r²SCAN+rVV10 predicts that YLi3Br4Cl2 (space group C2) has a V/N of 24.2 Å3/atom.
r2SCAN gives RuMgGe (space group P4/nmm) a Ru 4d PDOS at EF (states/eV/Ru atom) of 0.70, a Ge 4s PDOS at EF (states/eV/Ge atom) of 0.003 and a Ge 4p PDOS at EF (states/eV/Ge atom) of 0.16.
r2SCAN predicts that Ti3Ac2K2O10 (space group I4/mmm) has a shear modulus G of 58.8 GPa, a Young's modulus of elasticity of 151 GPa, a Poisson's ratio of 0.28, a density ρ of 6.02 g/cm3, a hydrostatic bulk modulus of 111 GPa and an elastic anisotropy (universal index) of 1.1.
r2SCAN gives NiHf5Sb3 (space group P63/mcm) a density of states at the Fermi level with spin-orbit coupling of 0.57 per eV per atom.
r²SCAN+SOC predicts that BiBaK (space group P63/mmc) has a magnitude of the valence-band spin splitting of 0.00 meV, a coefficient α of the SOC-induced valence-band spin splitting of 0.00 eV Å, a conduction-electron spin splitting of 0.00 meV and a spin-splitting coefficient αCB of 0.00 eV Å.
HSE06 predicts that CrScCa2O6 (space group P21/c) has a calculated band gap of 1.67 eV.
HSE06 predicts that C22H10Cl4N2 (space group P-1) has a calculated band gap of 2.01 eV.
r²SCAN+rVV10 gives La7SiBi2N2 (space group I4/mmm) a formation energy of -1.14 eV per atom.
r²SCAN+U gives manganese(III) phosphate (MnPO4) (space group C2/c) an effective DOS Nv (T = 300 K) of 1.1e+20 cm⁻³, a splitting between the top valence band and the next same-spin band of 0.05 eV and an absolute energy difference between the majority- and minority-spin VBMs of 0.56 eV.
r2SCAN gives CuPdY (space group P-6m2) a minimum Pd–Cu interatomic distance of 2.49 Å and a minimum Y–Pd interatomic distance of 3.06 Å.
r2SCAN gives the Mössbauer signal from 99Ru nuclei in PdRuSr2N (space group P4/mmm) a Ru isomer shift relative to Ru metal of 0.04 mm/s, a Ru quadrupole coupling constant of -1.73 mm/s, a Vzz(Ru) of -22.3 ×10²¹ V/m² and an EFG asymmetry parameter η at the Ru site of 0.00.
r2SCAN predicts that Sc2RuRh (space group Fm-3m) has a V/N of 16.4 Å3/atom.
r2SCAN gives Sc3ZrRh (space group C2/m) a V/N of 21.1 Å3/atom.
r²SCAN+SOC gives β-mercuric chromate a r2SCAN Eg w/ SOC of 1.72 eV.
r²SCAN+rVV10 gives InSbTe2 (space group R3m) an onset of interband transitions of 0.42 eV, a localized surface plasmon resonance quality factor −ε1/ε2 at 633 nm of 0.04, a solar absorptance of an opaque sample of 36 %, a luminous transmittance of a 10 nm thick film of 11 %, a width of the hyperbolic frequency range of 0.00 eV and an average interband dielectric loss factor ε″ over the 800–2500 nm band of 28.
r²SCAN+U predicts that PtNi3Mg3O8 (space group R-3m) has a ⟨μ_spin(Ni)⟩ including induced moments of 2 μ_B.
r2SCAN gives Bi2IrRhHf2 (space group Pm) an energy above hull (E_hull) of 0.0 meV/atom, an energy of cohesion of 5.70 eV per atom, a density ρ of 13.57 g/cm3 and a formation energy with SOC of -0.668 eV per atom.
r2SCAN predicts that MnFe3S4 (space group P-43m) has a shear modulus G of 22.0 GPa, a Young's modulus of elasticity of 54.9 GPa, a Poisson's ratio of 0.25, a density ρ of 3.66 g/cm3, a hydrostatic bulk modulus of 36.6 GPa and an elastic anisotropy (universal index) of 0.19.
r²SCAN+U+rVV10 predicts that RbSrTiBr6 (space group Cc) has a saturation magnetic polarisation Js of 0.041 T.
r2SCAN predicts that La2Mn2O3Se2 (space group I4/mmm) has a CBM effective mass of 1.10 mₑ.
r²SCAN+rVV10 predicts that ZnIrBa2 (space group R3m) has an average Bader charge of Ba of 0.84 e, an average Bader charge of Ir of -1.59 e and an average Bader charge of Zn of -0.08 e.
r2SCAN gives In4RhMg (space group I4/mcm) an average volume of magnesium atoms by Bader partitioning of 6.5 Å^3, an average volume of rhodium atoms by Bader partitioning of 23.6 Å^3 and an average volume of indium atoms by Bader partitioning of 24.9 Å^3.
r²SCAN+rVV10 predicts that La4SiSbSe2 (space group P2/m) has a calculated band gap of 0.00 eV.
r²SCAN shifted to the HSE06 gap gives AgPrOSe (space group P4/nmm) (remark: 4f levels left out) a calculated onset energy in excess of the band gap Eg of 0.04 eV, an energy at which direct absorption first reaches 10 per micrometre of 3.16 eV, an absorption coefficient at 589 nm from direct transitions of 0.75 per μm and an ideal PCE at 0.5 μm absorber thickness (direct transitions only) of 19.0 %.